DFT results

Formula, System, Theory, Remark, ΔE_mix vs. isostructural 2D HfSTe and 2D HfSSe [meV/atom]
Hf4S4TeSe3, 2D slab, rev-vdW-DF2, doubtful: it includes the strain energy of another functional's geometry, 1.034